{"formula": "hexagonal CrH", "xc": "DFT-PBE", "cell volume per atom [Å³/atom]": 7}
{"formula": "TiAl2", "sg": "I41/amd", "xc": "DFT-r2SCAN", "bulk modulus [GPa]": 118}